First-principles data

Within r²SCAN, the (11-20) surface of LaYGa2Al2 (P-3m1) (8.6 Å film) is found to have a surface energy σ of 1.31 J m⁻².

Within r²SCAN+SOC, the BaGa4 (100) surface (No. 139) (t_film = 11.3 Å) is found to have a surface energy σ of 0.76 J m⁻².

Within r²SCAN, the (101) surface of MgZr2As2 (P4/mbm) (12.8 Å film) is found to have a surface energy σ of 1.57 J m⁻².

Within GGA-PBEsol, the (100) face of barite (barium sulphate) (t_film = 8.8 Å) is found to have a surface energy σ of 0.55 J m⁻².

the Cd6SSe4Te (100) surface (No. 5) (t_film = 19.4 Å) was studied in GGA-PBEsol, where its surface energy σ equals 0.33 J m⁻².

Within r²SCAN+SOC, the CuGaPt2 (100) surface (No. 139) (t_film = 7.9 Å) is found to have a surface energy σ of 1.83 J m⁻².

the CoGa4IrSc2 (010) surface (No. 38) (t_film = 8.1 Å) was studied in GGA-PBEsol, where its surface energy σ equals 1.77 J m⁻².

Within r²SCAN, the Nb2Ru3Ti (10-10) surface (No. 164) (t_film = 15.2 Å) (remark: doubtful: the cells may differ in a second way, such as a distortion that only some of them made, so their differences needn't come from the stated change) is found to have a surface energy σ of 2.33 J m⁻².